Calculated properties

crystal; symmetry; system; method; remark; result
InAl3Sb4; Amm2; neutral Al-on-In antisite, 32-atom cell; PBEsol; -; "average outward displacement of the defect's nearest neighbors -0.114 Å; maximum host-atom displacement Δr_max 0.118 Å"
alpha-Ge3N4; -; neutral N vacancy defect (site 3 of 4), 28-atom cell; r²SCAN; -; "average outward displacement of the defect's nearest neighbors -0.091 Å; maximum host-atom displacement Δr_max 0.221 Å"
Hf3Ti3N4O6; Amm2; neutral Hf-on-Ti antisite defect (next to 3 N and 3 O), 48-atom cell; r²SCAN; -; "average outward displacement of the defect's nearest neighbors 0.069 Å; maximum host-atom displacement Δr_max 0.114 Å"
NiCu2Al4; R3m; neutral Ni-on-Al antisite (site 2 of 4), 28-atom cell; PBE; doubtful: the cell, or its vacuum, may be too small for this result; average outward displacement of the defect's nearest neighbors -0.046 Å
scheelite-type HfGeO4; -; neutral Ge vacancy defect, 24-atom cell; PBE; -; "average outward displacement of the defect's nearest neighbors 0.186 Å; maximum host-atom displacement Δr_max 0.199 Å"
InGa2Al3As6; Pm; neutral As vacancy defect (site 5 of 6), 24-atom cell; PBEsol; -; "average outward displacement of the defect's nearest neighbors -0.213 Å; maximum host-atom displacement Δr_max 0.523 Å"
H4PF; P63mc; neutral F vacancy defect, 36-atom cell; PBEsol; -; "average outward displacement of the defect's nearest neighbors -0.693 Å; maximum host-atom displacement Δr_max 0.693 Å"
Zn2SSe; P3m1; neutral S vacancy, 36-atom cell; PBEsol; -; "average outward displacement of the defect's nearest neighbors -0.249 Å; maximum host-atom displacement Δr_max 0.774 Å"
HfMoS4; P-6m2; neutral Mo vacancy defect, 24-atom cell; PBE+D3(BJ); doubtful: the cell, or its vacuum, may be too small for this result; "average outward displacement of the defect's nearest neighbors 0.119 Å; maximum host-atom displacement Δr_max 0.658 Å"
ordered Ba0.5Sr0.5Al4; C2/m; neutral Al vacancy defect (site 3 of 3), 30-atom cell; PBE; -; "average outward displacement of the defect's nearest neighbors -0.120 Å; maximum host-atom displacement Δr_max 0.226 Å"
Al5B2P7; Cm; neutral P vacancy (next to 2 B), 28-atom cell; r²SCAN; doubtful: the result may have an error that comes from the set-up or the analysis; average outward displacement of the defect's nearest neighbors 0.500 Å
marcasite FeS2; -; neutral Fe vacancy defect, 24-atom cell; PBE; -; "average outward displacement of the defect's nearest neighbors 0.057 Å; maximum host-atom displacement Δr_max 0.086 Å"
Ta2Mo2SSe7; P3m1; neutral Mo vacancy defect (site 2 of 2), 36-atom cell; r²SCAN+D3(BJ); -; "average outward displacement of the defect's nearest neighbors 0.057 Å; maximum host-atom displacement Δr_max 0.094 Å"
ordered Cd0.25Zn0.75O; P3m1; neutral O vacancy defect (site 3 of 4), 32-atom cell; PBEsol; -; "average outward displacement of the defect's nearest neighbors -0.153 Å; maximum host-atom displacement Δr_max 0.287 Å"
ordered Mg0.75Zn0.25O; Cmmm; neutral Mg vacancy defect (site 1 of 2), 32-atom cell; r²SCAN; -; "average outward displacement of the defect's nearest neighbors 0.146 Å; maximum host-atom displacement Δr_max 0.148 Å"
WGeSi; Amm2; neutral Si-on-Ge antisite defect (next to 2 Ge, 3 Si and 5 W), 24-atom cell; PBEsol; -; "average outward displacement of the defect's nearest neighbors -0.021 Å; maximum host-atom displacement Δr_max 0.027 Å"